First-principles data

Q: What does DFT-r2SCAN give for a Ga dopant on a Si site in β-Si₃N₄ (ground-state structure at each charge state q) (remark: the supercell may bias an open shell's anisotropy; not checked against measurements)?
A: The biaxial strain coefficient of the formation energy, (001) plane, tensile strain positive, charge state q = 0 is -207 meV/%, the lowest slope of formation energy vs. tensile strain among defect orientations, uniaxial stress along [100], charge 0 is -75 meV/% and the highest slope of formation energy vs. tensile strain among defect orientations, uniaxial stress along [100], charge 0 is -34 meV/%.

Task: estimate the DD-r2SCAN result for a N dopant on an O site in monoclinic ZrO₂ (ground-state structure at each charge state q) (remark: the supercell may bias an open shell's anisotropy; not checked against measurements).
Answer: rate of change of the formation energy with equibiaxial tensile strain in (001), charge +2, Fermi level at the top of the valence band -14 meV/% and first derivative of the defect formation energy with respect to tensile strain, [100] uniaxial stress, q = +2, Fermi level pinned at the top of the valence band 15 meV/%

Task: estimate the DD-r2SCAN result for F on O's site next to a vacancy of Ga in β-Ga2O3 [C2/m] (in its lowest form at each charge) (remark: the supercell may bias an open shell's anisotropy; not checked against measurements).
Answer: rate of change of the formation energy with equibiaxial tensile strain in (001), charge -1, Fermi level at the top of the valence band 157 meV/% and first derivative of the defect formation energy with respect to tensile strain, [100] uniaxial stress, q = -1, Fermi level pinned at the top of the valence band -3 meV/%

Q: What does DFT-r2SCAN give for a N dopant on an O site in cuprite (Cu₂O) (ground-state structure at each charge state q) (remark: the supercell may bias an open shell's anisotropy; not checked against measurements)?
A: The lowest (most negative or least positive) strain derivative of the formation energy among defect orientations, (001) biaxial tension, charge state +1, Fermi level at the valence band maximum is -23 meV/%, the upper bound over defect orientations of the formation energy change per unit tensile biaxial strain in the (001) plane, charge +1, Fermi level at VBM is 44 meV/%, the dE_f/dε for uniaxial stress ∥ [110] (ε > 0 in tension, q = +1, E_F = E_VBM, min. over orientations) is -12 meV/% and the max. dE_f/dε over orientations (uniaxial stress ∥ [110], tensile ε > 0, q = +1, E_F = E_VBM) is 9 meV/%.

Task: estimate the DFT-HSE06 result for a Ga dopant on a Si site in quartz (SiO₂) [P3₂21, no. 154] (ground-state structure at each charge state q) (remark: the supercell may bias an open shell's anisotropy; not checked against measurements).
Answer: rate of change of the formation energy with equibiaxial tensile strain in (001), charge +1, Fermi level at the top of the valence band -43 meV/%, dE_f/dε for uniaxial stress ∥ [100] (ε > 0 in tension, q = +1, E_F = E_VBM, min. over orientations) -32 meV/% and max. dE_f/dε over orientations (uniaxial stress ∥ [100], tensile ε > 0, q = +1, E_F = E_VBM) -6 meV/%

Task: estimate the DFT-HSE06 result for an oxygen divacancy in baddeleyite-type HfO₂ (ground-state structure at each charge state q) (remark: the pair may not be bound; not checked against measurements).
Answer: rate of change of the formation energy with equibiaxial tensile strain in (001), charge +4, Fermi level at the top of the valence band 52 meV/% and first derivative of the defect formation energy with respect to tensile strain, [100] uniaxial stress, q = +4, Fermi level pinned at the top of the valence band 68 meV/%

Q: What does DFT-HSE06 give for a Mo dopant on an Al site in alpha-Al₂O₃ [R-3c, no. 167] (ground-state structure at each charge state q) (remark: the supercell may bias an open shell's anisotropy; not checked against measurements)?
A: The rate of change of the formation energy with equibiaxial tensile strain in (001), charge -1, Fermi level at the top of the valence band is -403 meV/% and the first derivative of the defect formation energy with respect to tensile strain, [100] uniaxial stress, q = -1, Fermi level pinned at the top of the valence band is -141 meV/%.

Q: What does DFT-r2SCAN give for a Fe dopant on a Mg site in MgO (ground-state structure at each charge state q) (remark: the supercell may bias an open shell's anisotropy; not checked against measurements)?
A: The rate of change of the formation energy with equibiaxial tensile strain in (001), charge -1, Fermi level at the top of the valence band is -68 meV/% and the first derivative of the defect formation energy with respect to tensile strain, [110] uniaxial stress, q = -1, Fermi level pinned at the top of the valence band is -32 meV/%.

Q: What does DFT-HSE06 give for Ge on Hf's site in HfSiO4 [I41/amd] (in its lowest form at each charge) (remark: the supercell may bias an open shell's anisotropy; not checked against measurements)?
A: The rate of change of the formation energy with equibiaxial tensile strain in (001), charge +1, Fermi level at the top of the valence band is 297 meV/%, the dE_f/dε for uniaxial stress ∥ [100] (ε > 0 in tension, q = +1, E_F = E_VBM, min. over orientations) is 120 meV/% and the max. dE_f/dε over orientations (uniaxial stress ∥ [100], tensile ε > 0, q = +1, E_F = E_VBM) is 163 meV/%.

Task: estimate the DFT-HSE06 result for an O-site vacancy in cassiterite (SnO₂) (ground-state structure at each charge state q) (remark: the supercell may bias an open shell's anisotropy; not checked against measurements).
Answer: rate of change of the formation energy with equibiaxial tensile strain in (001), charge +1, Fermi level at the top of the valence band -15 meV/% and first derivative of the defect formation energy with respect to tensile strain, [100] uniaxial stress, q = +1, Fermi level pinned at the top of the valence band -3 meV/%

Q: What does DFT-r2SCAN give for Si on Hf's site in HfZrO4 [Pc] (an ordered alloy, in its lowest form at each charge) (remark: the supercell may bias an open shell's anisotropy; not checked against measurements)?
A: The rate of change of the formation energy with equibiaxial tensile strain in (001), charge -1, Fermi level at the top of the valence band is -62 meV/% and the first derivative of the defect formation energy with respect to tensile strain, [100] uniaxial stress, q = -1, Fermi level pinned at the top of the valence band is 0 meV/%.

Q: What does DFT-HSE06 give for a Co dopant on a Si site in Si₂N₂O [Cmc2₁, no. 36] (ground-state structure at each charge state q) (remark: the supercell may bias an open shell's anisotropy; not checked against measurements)?
A: The rate of change of the formation energy with equibiaxial tensile strain in (001), charge -2, Fermi level at the top of the valence band is -237 meV/% and the first derivative of the defect formation energy with respect to tensile strain, [100] uniaxial stress, q = -2, Fermi level pinned at the top of the valence band is -130 meV/%.